Calculated properties

When C7H5FO2 [P21/c] is calculated with r2SCAN+rVV10 shifted to the HSE06 gap, the refractive index nb at 589 nm is 1.59, the refractive index for 589 nm light polarised at an angle of 36° to the a-axis is 1.85 and the n at 589 nm along the indicatrix axis 22° from the crystallographic c axis is 1.99. We ran r2SCAN+rVV10 shifted to the HSE06 gap on CH4N8O4 [Pc] and found that its refractive index nb at 589 nm is 1.73, its refractive index for 589 nm light polarised at an angle of 14° to the a-axis is 1.75 and its n at 589 nm along the indicatrix axis 15° from the crystallographic c axis is 1.89. We ran r2SCAN+rVV10 shifted to the HSE06 gap on KRhBr4 (potassium rhodium bromide) [C2/c, No. 15] and found that its index of refraction at 589 nm approximately perpendicular to the bc-plane is 2.13, its refractive index nb at 589 nm is 2.20 and its n at 589 nm along the indicatrix axis 7° from the crystallographic c axis is 2.29. We ran r2SCAN shifted to the HSE06 gap on Ca2(O2)Cl3 [C2/m] and found that its refractive index for 589 nm light polarised at an angle of 40° to the a-axis is 1.61, its n at 589 nm along the indicatrix axis 49° from the crystallographic c axis is 1.65 and its refractive index nb at 589 nm is 1.71. We ran r2SCAN shifted to the HSE06 gap on Ra2Fe2OSe2F2 [I4/mmm] and found that its ordinary index no at 589 nm (E ⊥ c) is 2.23 and its c-axis refractive index at 589 nm is 2.08. When Cs2LiInP2 (cesium lithium indium phosphide) [Ibam, No. 72] is calculated with r2SCAN+rVV10 shifted to the HSE06 gap, the refractive index na at 589 nm is 2.93, the refractive index nb at 589 nm is 2.78 and the c-axis refractive index at 589 nm is 3.08. Experimentally, MgSO4 (phase not stated) has a refractive index of 1.58 (powder, filler pigment) and a refractive index of 1.56 (293 K). When β-anhydrous magnesium sulfate is calculated with r2SCAN shifted to the HSE06 gap, the refractive index na at 589 nm is 1.59, the refractive index nb at 589 nm is 1.57 and the c-axis refractive index at 589 nm is 1.59. When Sn2GeF8 [C2/m] is calculated with r2SCAN+rVV10 shifted to the HSE06 gap, the n at 589 nm along the indicatrix axis 29° from the crystallographic c axis is 1.66, the refractive index nb at 589 nm is 1.72 and the refractive index for 589 nm light polarised at an angle of 13° to the a-axis is 1.73. When NaTc12Br25 [P-1] is calculated with r2SCAN+rVV10 shifted to the HSE06 gap, the n at 589 nm along the indicatrix axis 48° from the crystallographic c axis is 2.89, the refractive index at 589 nm in a direction 53° from the b axis is 3.02 and the refractive index for 589 nm light polarised at an angle of 32° to the a-axis is 3.19. When CsNiPdF5 (cesium nickel palladium fluoride) [Imma, No. 74] is calculated with r2SCAN+U shifted to the HSE06 gap, the refractive index na at 589 nm is 1.63, the refractive index nb at 589 nm is 1.68 and the c-axis refractive index at 589 nm is 1.68. We ran r2SCAN shifted to the HSE06 gap with spin–orbit coupling on TlCaBiCl6 (thallium calcium bismuth chloride) [P-31c, No. 163] and found that its ordinary index no at 589 nm (E ⊥ c) is 2.02 and its c-axis refractive index at 589 nm is 2.00. When F4O5Tc2 [P2_1/c, No. 14] is calculated with r2SCAN+rVV10 shifted to the HSE06 gap, the refractive index nb at 589 nm is 1.92, the refractive index for 589 nm light polarised at an angle of 5° to the a-axis is 2.09 and the 589 nm index of refraction with vibration direction nearly normal to (001) is 2.22. We ran r2SCAN shifted to the HSE06 gap on Li3Er2YSe6 (lithium erbium yttrium selenide) [C2/m, No. 12] and found that its refractive index at 589 nm normal to the ab plane is 2.52, its refractive index na at 589 nm is 2.66 and its refractive index nb at 589 nm is 2.66. We ran r2SCAN shifted to the HSE06 gap on ZrMo6S8 [R-3] and found that its ordinary index no at 589 nm (E ⊥ c) is 4.32 and its c-axis refractive index at 589 nm is 3.90. When triclinic calcium arsenate fluoride apatite is calculated with r2SCAN shifted to the HSE06 gap, the index of refraction at 589 nm approximately perpendicular to the bc-plane is 1.72, the refractive index at 589 nm in a direction 7° from the b axis is 1.73 and the 589 nm index of refraction with vibration direction nearly normal to (001) is 1.74. We ran r2SCAN+rVV10 shifted to the HSE06 gap on LiBiNpS4 (lithium bismuth neptunium sulfide) [Imma, No. 74] and found that its refractive index na at 589 nm is 2.71, its refractive index nb at 589 nm is 2.86 and its c-axis refractive index at 589 nm is 2.75. When Br3FMn2 [C2/m, No. 12] is calculated with r2SCAN+U+rVV10 shifted to the HSE06 gap, the n at 589 nm along the indicatrix axis 23° from the crystallographic c axis is 1.83, the refractive index for 589 nm light polarised at an angle of 12° to the a-axis is 1.84 and the refractive index nb at 589 nm is 1.85. When K2CuPt2O6 (potassium copper platinum oxide) [C2/m, No. 12] is calculated with r2SCAN shifted to the HSE06 gap, the refractive index at 589 nm normal to the ab plane is 1.91, the refractive index na at 589 nm is 2.22 and the refractive index nb at 589 nm is 2.24. We ran r2SCAN+U shifted to the HSE06 gap on CuCoF4 (copper cobalt fluoride) [I4/mcm, No. 140] and found that its ordinary index no at 589 nm (E ⊥ c) is 1.57 and its c-axis refractive index at 589 nm is 1.60. When Ca2PuBr6 (calcium plutonium bromide) [R-3, No. 148] is calculated with r2SCAN+rVV10 shifted to the HSE06 gap, the ordinary index no at 589 nm (E ⊥ c) is 1.77 and the c-axis refractive index at 589 nm is 1.41. When K4RaU3O12 (potassium radium uranium oxide) [R-3m, No. 166] is calculated with r2SCAN shifted to the HSE06 gap, the ordinary index no at 589 nm (E ⊥ c) is 1.97 and the c-axis refractive index at 589 nm is 1.94. We ran r2SCAN+rVV10 shifted to the HSE06 gap on C8H10CdK2N2 [C2/c, No. 15] and found that its refractive index nb at 589 nm is 1.61, its n at 589 nm along the indicatrix axis 32° from the crystallographic c axis is 1.65 and its refractive index for 589 nm light polarised at an angle of 11° to the a-axis is 1.68. We ran r2SCAN shifted to the HSE06 gap on Ti3O3N2 [Cm] and found that its refractive index for 589 nm light polarised at an angle of 5° to the a-axis is 2.62, its 589 nm index of refraction with vibration direction nearly normal to (001) is 2.81 and its refractive index nb at 589 nm is 3.07. We ran r2SCAN+rVV10 shifted to the HSE06 gap on RbAgBr6 (rubidium silver bromide) [P-1, No. 2] and found that its n at 589 nm along the indicatrix axis 53° from the crystallographic c axis is 1.76, its refractive index at 589 nm in a direction 34° from the b axis is 1.87 and its n at 589 nm along the indicatrix axis 37° from the crystallographic c axis is 3.87.